DFT results

With HSE06+BSE, we obtain for ZnBeS2 in R3m ((0001) biaxial strain, ε = +0.8%) a refractive index n at 589 nm with electron-hole interaction of 2.516.

With G0W0+BSE, we obtain for AlB3N4 in P-4m2 (uniaxial [110] strain of +3%, laterally clamped) a refractive index n at 589 nm with electron-hole interaction of 2.160.

With HSE06+BSE, we obtain for ScY3O6 in R-3 (+2% uniaxial strain parallel to [11-20]) a refractive index n at 589 nm with electron-hole interaction of 2.061.

Calculations on ZnBeSe2 in Cm with HSE06+BSE yield a refractive index n at 589 nm with electron-hole interaction of 2.741.

With HSE06+BSE, we obtain for ZnMgO2 in Pmmn (under an applied pressure of 12 GPa) a refractive index n at 589 nm with electron-hole interaction of 1.920.

When unstrained MgAl2O4 (Fd-3m) is measured, the refractive index is 1.72 (mean index). With HSE06+BSE, we obtain for magnesium aluminate spinel (uniaxial [111] strain of +2.4%, laterally clamped) a refractive index n at 589 nm with electron-hole interaction of 1.786.

With G0W0+BSE, we obtain for ZrSnO4 in I41md a refractive index n at 589 nm with electron-hole interaction of 2.055.

When ZnAl2O4 (Fd-3m) is measured, the refractive index is 1.8 (gahnite, at 589 nm, approximate value). With HSE06+BSE, we obtain for gahnite (zinc aluminate) a refractive index n at 589 nm with electron-hole interaction of 1.834.

Measurements on unstrained HfO2 (phase not stated) find a refractive index of 1.95 (infrared). With HSE06+BSE, we obtain for HfO2 in P42/nmc (+1.5% biaxial strain in the (110) plane) a refractive index n at 589 nm with electron-hole interaction of 2.254.

With HSE06+BSE, we obtain for delafossite silver aluminate in R-3m a refractive index n at 589 nm with electron-hole interaction of 2.476.

With G0W0+BSE, we obtain for NaInSnF6 in P312 a refractive index n at 589 nm with electron-hole interaction of 1.570.

With HSE06+BSE, we obtain for N2H8AtCl in F-43m (at 6 GPa) a refractive index n at 589 nm with electron-hole interaction of 2.031.